Simulation summary

Task: estimate the r2SCAN result for the (112̄0) surface plane of GaAlN₂ in #156 (7.9 Å film).
Answer: ionization energy 5.86 eV

Task: estimate the PBE result for a nanosheet of HfSSe in #156 (2 layers) (remark: doubtful).
Answer: ionization energy 5.86 eV

Task: estimate the r2SCAN result for the (0 0 1) surface plane of barium cerium oxide (BaCeO₃) in #62 (6.2 Å film).
Answer: ionization energy 5.03 eV

Q: What does r2SCAN give for the (101̄0) surface plane of wurtzite cadmium(II) telluride (7.9 Å film)?
A: The ionization energy is 5.56 eV.
When CdTe (F-43m) is measured, the ionisation energy is 5.8 eV.